We ran DFT (r2SCAN) on Mo3As [Pm-3n] and found that its near-Fermi-level density of states (DOS, window half-width ≈ 0.4 eV) is 0.632 states/eV per atom, its G_Hill is 96.45 GPa, its Young's modulus (Voigt–Reuss–Hill average) is 256.4 GPa, its elastic constant C11 is 399.0 GPa, its elastic constant C12 is 175.2 GPa and its elastic constant C44 is 87.33 GPa. When the (10-10) surface plane of ZrIrP [No. 189] (22.1 Å thick film) is calculated with DFT (PBEsol), the E_vac − E_F is 3.51 eV. When HfNi4P2 [No. 136] is calculated with DFT (PBEsol), the volume is 11.8 A^3/atom. When the v_{Te}^{0} defect (site 1 of 2) in Cd2Hg2SeTe3 [No. 25] (32 atoms per supercell, pure elements as reference) is calculated with SevenNet-0 (machine-learned potential), the formation energy is 1.44 eV. We ran MACE-MPA-0 (machine-learned potential) on Pt2Au2Mg3Ag [No. 166] and found that its heat of formation is -0.39 eV atom⁻¹. When O substituting for N in K3N [P63/mcm] (1 in 6) is calculated with MACE-MPA-0 (machine-learned potential), the substitutional energy is -4.89 eV. We ran DFT (PBEsol) on the (0001) surface plane of ErH3O3 [No. 176] (7.0 Å thick film) (remark: not the ground state) and found that its distance between the top and bottom atomic planes of the slab is 6.701 Å and its shortest interatomic distance d_min is 0.971 Å. When the O_{i}^{0} defect in HfGe [No. 225] (32-atom supercell) is calculated with HLE17, the near-Fermi-level density of states (DOS, window half-width ≈ 0.4 eV) is 0.268 states/eV per atom. When the Fe_{Rh} defect (next to 3 Pt, 6 Rh and 3 Ru) in Ru7Rh2Pt5 [No. 156] (dopant: Fe, 16.7%) is calculated with DFT (PBEsol), the near-Fermi-level density of states (DOS, window half-width ≈ 0.4 eV) is 1.124 states/eV per atom, the spin polarisation of the electronic states near the Fermi level is 2.15 % and the max. atomic spin moment m_s is 2.661 μ_B. When Sc4Bi4TeSe3 [No. 107] is calculated with HSE12s, the near-Fermi-level density of states (DOS, window half-width ≈ 0.4 eV) is 0.233 states/eV per atom. When a (001) film of La2Rh2Zn (slab thickness of about 12 Å, indexed in the ordered cell, Rh atoms nearest the surface replaced with Cu) is calculated with DFT (PBEsol), the nearest-neighbor distance averaged over all atoms is 2.664 Å, the thickness excluding van der Waals radii is 10.78 Å and the nearest-neighbour separation between a substitutional atom and the host film is 2.470 Å. When the Rh_{Co} defect in Sc3CoIn [No. 194] (sublattice concentration 1/6) is calculated with DFT (r2SCAN), the near-Fermi-level density of states (DOS, window half-width ≈ 0.4 eV) is 0.768 states/eV per atom. When the (100) surface plane of CsRbH2Cl4 [No. 97] (3.6 Å thick film) is calculated with hybrid DFT (HSE06), the distance between the top and bottom atomic planes of the slab is 1.615 Å and the shortest interatomic distance d_min is 1.555 Å. When Ag2CuZn3 [No. 65] is calculated with HSE12, the near-Fermi-level density of states (DOS, window half-width ≈ 0.4 eV) is 0.198 states/eV per atom. We ran r2SCAN+D3(BJ) on the Sn_{Se}^{0} defect (site 1 of 3) in Sc6SnSe5 [No. 12] (36-atom supercell) and found that its near-Fermi-level density of states (DOS, window half-width ≈ 0.4 eV) is 0.472 states/eV per atom. When the Si_{C} defect in Y2CI2 [No. 166] (sublattice concentration 1/7) is calculated with r2SCAN+rVV10, the substitutional energy is -0.06 eV.